Simulation summary

When an O atom (bonded to 3 Ga; 2.66 Å from the defect) at an O vacancy holding one H (charge +1; as H on metal; the missing O was bonded to 1 Ga and 3 Zn; nearest metals Ga at 1.9 Å, Zn at 2.1 Å, Zn at 2.7 Å, Zn at 3.3 Å and Zn at 3.4 Å) in amorphous InGaZnO4 with a low mass density of 5.53 g cm⁻³ is calculated with LAK on r2SCAN geometries (remark: such values missed their lab check; a learned potential made the glass), the ¹⁷O quadrupolar coupling constant C_Q is 4.48 MHz.